First-principles data

## BaAuGe(11-20) surface (space group P-6m2), 4.4 Å film
r²SCAN+SOC results
remark: doubtful: it includes the strain energy of another functional's geometry
surface energy per unit area: 0.7 J/m²

## Zr2AlN (space group R-3m), neutral antisite aluminum on the zirconium sublattice (Al_Zr), 52-atom cell, from the pure elements
PET-OMAD-S (machine-learned potential) results
E_f: 2.2 eV

## Ag2InGaGeO6 (space group C2)
PBEsol results
K_0: 107 GPa

## La8Ir3(0001) surface (space group R-3), 8.1 Å film
BLYP results
remark: doubtful: it includes the strain energy of another functional's geometry
surface energy per unit area: 0.7 J/m²

## EuIrSn2(001) surface (space group Cmcm), 11.2 Å film
HSE06 results
theoretical bandgap: 0.0 eV

## ordered In0.8Ga0.2As (space group I-4), neutral missing arsenic atom (v_As) (next to 4 In), 40-atom cell, from the pure elements
r²SCAN+D3(BJ) results
E_f: 3.0 eV

## NiTi2O5 (space group Cmcm), (001) surface, 4.9 Å film
r²SCAN+rVV10 results
ionisation energy: 5.3 eV

## Zr6MoAg (space group C2/m)
r²SCAN results
density of states within about 0.2 eV of the Fermi energy: 0.997 states/eV per atom

## Cu3O2F2(010) surface (space group P2_1/c), 12.0 Å film
r²SCAN results
remark: doubtful: two programs disagree under PBEsol
total magnetic moment per atom: 0.4 Bohr magnetons per atom

## ordered Cd0.5Zn0.5Se0.25Te0.75 (space group C2)
vdW-DF-cx results
theoretical widest band gap in the vicinity of the Fermi level: 0.696 eV
theoretical energy of the lowest unoccupied state relative to the highest occupied state: 0.696 eV

## FeIr3 (space group Pm-3m)
optB86b-vdW+SOC results
remark: doubtful
maximum local spin moment: 0.690 μ_B

## C49 TiSi2, neutral missing silicon atom (v_Si) (8-fold site), 30-atom cell
LDA results
density of states within about 0.4 eV of the Fermi energy: 0.336 states/eV per atom

## Nb2FeGa3 (space group P63/mmc)
MVS results
density of states within about 0.4 eV of the Fermi energy: 0.596 states/eV per atom
spin polarization near E_F: -45.88 %
maximum local spin moment: 2.362 μ_B

## AgCu6 (space group R-3), platinum substituting for silver (Pt_Ag), 1 in 4
HISS results
density of states within about 0.4 eV of the Fermi energy: 0.227 states/eV per atom

## Nb2CSTe (space group P3m1)
SevenNet-l3i5+D3(BJ) (machine-learned potential) results
atomic volume: 17 Å³ per atom

## Sc2BiSbTe6 (space group Pm), freestanding sheet, 1 layer
HSE06+D3 results
energy of cleavage: 0.3 J/m²

## Ba4O3 (space group P-43m), cesium substituting for barium (Cs_Ba), 1 in 16
r²SCAN results
ΔE_sub: 1.2 eV

## Y2RhSi3 (space group P6_3/mmc)
PBEsol results
density of states within about 0.4 eV of the Fermi energy: 0.312 states/eV per atom

## Hf3RhCu2(101) surface (space group P4/mmm), 9.2 Å film
HSE06 results
theoretical bandgap: 0.0 eV

## FeRh2Al3 (space group P4/mmm), neutral antisite iron on the rhodium sublattice (Fe_Rh), 24-atom cell
rMS-RPBEl results
density of states within about 0.4 eV of the Fermi energy: 0.367 states/eV per atom
spin polarization near E_F: -25.04 %
total spin magnetic moment of the cell: 2.064 μ_B
maximum local spin moment: 1.880 μ_B

## Al2Si2P3Br3 (space group P31m), sheet, 2 layers
HSE06+D3 results
theoretical bandgap: 3.0 eV

## Mg2MnO3 (space group C2/m), indium substituting for magnesium (In_Mg), 1 in 8
LDA results
remark: doubtful
total spin magnetic moment of the cell: 0.005 μ_B
maximum local spin moment: 4.157 μ_B

## Ni2SiO4 spinel, silver substituting for nickel (Ag_Ni), 1 in 8
HISS results
remark: doubtful
theoretical widest band gap in the vicinity of the Fermi level: 2.350 eV

## Hf2CN (space group R3m), silicon substituting for carbon (Si_C), 1 in 7
r²SCAN results
cell length a: 3.547 Å
c-axis length: 17.26 Å
average distance from the dopant site to its 4 nearest neighbors: 2.508 Å
ΔV/V (per-atom volumes): 3.379 %

## ordered Ba1.5Sr0.5PdAg3Ga4 (space group Fmm2)
HSE06 results
enthalpy of formation: -0.4 eV/atom

## Ru2PtGa3 (space group P4/mmm), cobalt substituting for ruthenium (Co_Ru), 1 in 8
HSE12s results
density of states within about 0.4 eV of the Fermi energy: 0.225 states/eV per atom

## SnGeSi6 (space group Pmm2)
M08-HX results
theoretical widest band gap in the vicinity of the Fermi level: 2.779 eV
theoretical energy of the lowest unoccupied state relative to the highest occupied state: 2.779 eV

## LaAg2Zn2, (100) film, about 8 Å thick (on the ordered crystal's own axes)
r²SCAN results
work function Φ: 3.5 eV

## MgHfNiCu (space group F-43m)
PBEsol results
K_0: 127 GPa

## CrAl3 (space group P63/mmc), (0001) surface, 6.8 Å film
WC results
density of states within about 0.2 eV of the Fermi energy: 0.698 states/eV per atom
spin polarization near E_F: -9.74 %
maximum local spin moment: 2.217 μ_B

## BaCuSn(100) surface (space group P4/nmm), 11.7 Å film
LDA results
remark: doubtful
density of states within about 0.2 eV of the Fermi energy: 0.523 states/eV per atom

## Rb2In2As2O(010) surface (space group C2/m), 8.6 Å film
r²SCAN results
surface energy per unit area: 0.6 J/m²